* RuPdSi (ruthenium palladium silicide) in F-43m: SOGGA cell volume per atom 14.5 A^3/atom
* Pt₃TeS₂Se₃ in Cm, -1% [010] uniaxial strain: r2SCAN+D3(BJ) (remark: without LO-TO splitting) highest Γ-point phonon frequency 324 cm⁻¹